Simulation summary

CsCl-type OsTi was studied in DFT-PBE, where its formation energy per atom equals -0.70 eV/atom.